Calculated properties

- Cl-decorated (0001) Σ7 twist GB in HCP Ru, substituting for Ru, 0.75 solute atoms per nm²: LAK + Landauer transport (remark: the same calculation in r2SCAN missed its lab check on pure metals' clean boundaries; may not be converged) solute-induced increase in specific grain boundary resistance -0.025 fΩ m², area-normalized resistance 0.609 fΩ m², mean electron reflectance 50.8 %, area-normalised Landauer conductance, G/A 0.8338 ×10¹⁵ S/m²
- substitutional Mo on Al sites at the Σ3 (111)[1$\bar{1}$0] STGB in CsCl-structured RuAl, 6.49 solute atoms per nm²: PBEsol + Landauer transport (remark: the same calculation in r2SCAN missed its lab check on pure metals' clean boundaries; the solute hardly binds there; the solute's site lies off the boundary plane; may not be converged) solute-induced increase in specific grain boundary resistance 0.86 fΩ m², area-normalized resistance 2.36 fΩ m², mean electron reflectance 76.6 %, area-normalised Landauer conductance, G/A 0.3248 ×10¹⁵ S/m²
- Si at the Σ = 9 (114)[1$\bar{1}$0] symmetric tilt grain boundary in fcc Ir, substituting for Ir, 0.8 solute atoms per nm²: r2SCAN + Landauer transport (remark: this method missed its lab check on pure metals' clean boundaries; a lower structure may exist; may not be converged) solute-induced increase in specific grain boundary resistance 0.027 fΩ m², area-normalized resistance 0.577 fΩ m², mean electron reflectance 54.1 %, area-normalised Landauer conductance, G/A 0.9379 ×10¹⁵ S/m²
- Sc at the Σ3(111)[1$\bar{1}$0] symmetric tilt CTB of fcc Cu, substituting for Cu, 6.02 solute atoms per nm²: PBEsol + Landauer transport (remark: the same calculation in r2SCAN missed its lab check on pure metals' clean boundaries; the solute hardly binds there; the solute's site lies off the boundary plane; may not be converged) solute-induced increase in specific grain boundary resistance 0.397 fΩ m², area-normalized resistance 0.423 fΩ m², mean electron reflectance 32.0 %, area-normalised Landauer conductance, G/A 0.7567 ×10¹⁵ S/m²
- Ti at the Σ5 (210)[001] symmetric tilt grain boundary in bcc W, substituting for W, 1.11 solute atoms per nm²: PBEsol + Landauer transport (remark: the same calculation in r2SCAN missed its lab check on pure metals' clean boundaries; may not be converged) solute-induced increase in specific grain boundary resistance 0.050 fΩ m², area-normalized resistance 1.38 fΩ m², mean electron reflectance 56.4 %, area-normalised Landauer conductance, G/A 0.4074 ×10¹⁵ S/m²
- Ag substituting for Cu at the Σ5 (310)[001] symmetric tilt grain boundary in θ-CuAl2, 1.1 solute atoms per nm²: PBEsol + Landauer transport (remark: the same calculation in r2SCAN missed its lab check on pure metals' clean boundaries; may include another fault beside the boundary; may not be converged) solute-induced increase in specific grain boundary resistance 0 fΩ m², area-normalized resistance 0.448 fΩ m², mean electron reflectance 30.0 %, area-normalised Landauer conductance, G/A 0.6698 ×10¹⁵ S/m²
- Mg substitutionals on Si sites at the (113) TB in C54 TiSi$_2$, 2.79 solute atoms per nm², with a the shortest axis and c the longest: PBEsol + Landauer transport (remark: the same calculation in r2SCAN missed its lab check on pure metals' clean boundaries; may not be converged) solute-induced increase in specific grain boundary resistance 0.23 fΩ m², area-normalized resistance 1.89 fΩ m², mean electron reflectance 53.1 %, area-normalised Landauer conductance, G/A 0.2811 ×10¹⁵ S/m²
- Mg at the Σ7 (321)[-111] symmetric tilt grain boundary in fcc Rh, substituting for Rh, 3.7 solute atoms per nm²: r2SCAN + Landauer transport (remark: this method missed its lab check on pure metals' clean boundaries; the solute changed the boundary's structure; may not be converged) solute-induced increase in specific grain boundary resistance 0.152 fΩ m², area-normalized resistance 0.656 fΩ m², mean electron reflectance 60.3 %, area-normalised Landauer conductance, G/A 0.9190 ×10¹⁵ S/m²
- Mg at the Σ11 (113)[1$\bar{1}$0] STGB of Al (fcc), substituting for Al, 1.08 solute atoms per nm²: LAK + Landauer transport (remark: the same calculation in r2SCAN missed its lab check on pure metals' clean boundaries; may not be converged) solute-induced increase in specific grain boundary resistance 0.016 fΩ m², area-normalized resistance 0.377 fΩ m², mean electron reflectance 34.7 %, area-normalised Landauer conductance, G/A 0.9199 ×10¹⁵ S/m²
- Al_Co substitutional defect at the Σ9 (221)/[1$\bar{1}$0] symmetric tilt GB in fluorite CoSi$_2$, 2.36 solute atoms per nm²: r2SCAN + Landauer transport (remark: this method missed its lab check on pure metals' clean boundaries; may not be converged) solute-induced increase in specific grain boundary resistance 0 fΩ m², area-normalized resistance 1.98 fΩ m², mean electron reflectance 61.6 %, area-normalised Landauer conductance, G/A 0.3114 ×10¹⁵ S/m²
- (111)-twinned MnP-type NiSi with Si replaced by Mn at the twin boundary, 0.88 solute atoms per nm²: r2SCAN + Landauer transport (remark: this method missed its lab check on pure metals' clean boundaries; the solute hardly binds there; the solute's site lies off the boundary plane; what a magnetic solute adds depends strongly on the functional; may not be converged) solute-induced increase in specific grain boundary resistance 0.040 fΩ m², area-normalized resistance 1.59 fΩ m², mean electron reflectance 49.3 %, area-normalised Landauer conductance, G/A 0.3103 ×10¹⁵ S/m²
- Sn-decorated Σ7(321)/[$\bar{1}$11] STGB in bcc-Mo, substituting for Mo, 5.38 solute atoms per nm²: LAK + Landauer transport (remark: the same calculation in r2SCAN missed its lab check on pure metals' clean boundaries; the solute changed the boundary's structure; may not be converged) solute-induced increase in specific grain boundary resistance 0.364 fΩ m², area-normalized resistance 1.17 fΩ m², mean electron reflectance 57.2 %, area-normalised Landauer conductance, G/A 0.4909 ×10¹⁵ S/m²
- Mn substituting for Ni at the Σ7 (321)[-111] symmetric tilt grain boundary in CsCl-type NiAl, 1.09 solute atoms per nm²: PBEsol + Landauer transport (remark: the same calculation in r2SCAN missed its lab check on pure metals' clean boundaries; what a magnetic solute adds depends strongly on the functional; may not be converged) solute-induced increase in specific grain boundary resistance 0.080 fΩ m², area-normalized resistance 0.789 fΩ m², mean electron reflectance 45.3 %, area-normalised Landauer conductance, G/A 0.5737 ×10¹⁵ S/m²
- Ti replacing Al at the Σ = 11 (113)[1$\bar{1}$0] symmetrical tilt grain boundary in Cu3Au-type Al$_3$Sc, 1.81 solute atoms per nm²: PBEsol + Landauer transport (remark: the same calculation in r2SCAN missed its lab check on pure metals' clean boundaries; the functionals differ widely on the added resistance; what a magnetic solute adds depends strongly on the functional; the functionals differ on the solute's moment; may not be converged) solute-induced increase in specific grain boundary resistance -0.050 fΩ m², area-normalized resistance 1.66 fΩ m², mean electron reflectance 48.9 %, area-normalised Landauer conductance, G/A 0.2939 ×10¹⁵ S/m²